First-principles data

| Crystal | Case | Method | Remark | Reaction enthalpy at 298 K [eV] |
|---|---|---|---|---|
| reaction WO2Cl2(g) + 8/3 BH3(g) → W(s) + 2/3 BCl3(g) + 2 BH2OH(g) + H2(g) | - | ωB97M-V with measured sublimation enthalpies | this method missed its lab check | -4.54 |
| the reaction MoH2Cp2(g) + 3 SiH2I2(g) → MoSi2(s) + SiI2(g) + 5 C2H2(g) + 2 H2(g) + 4 HI(g) | - | ωB97M(2) with measured sublimation enthalpies and rev-vdW-DF2's formation energy of the solid | the same calculation in ωB97M-V missed its lab check | 11.90 |
| the reaction 1/4 [CuCl]4(g) + SiH(CH3)3(g) → Cu(s) + SiCl(CH3)3(g) + 1/2 H2(g) | - | ωB97M-V with measured sublimation enthalpies | this method missed its lab check | -1.03 |
| reaction Ru(CH2CHCHCH2)(PhEt)(g) + 4 CH3CH(CH3)OH(g) → Ru(s) + 4 CH3C(CH3)O(g) + 6 C2H4(g) | PhEt: ethylbenzene | ωB97M(2) with measured sublimation enthalpies | the same calculation in ωB97M-V missed its lab check | 4.12 |